Computed values

We ran revPBE on B2 AgSc and found that its calculated bandgap energy is 0.00 eV.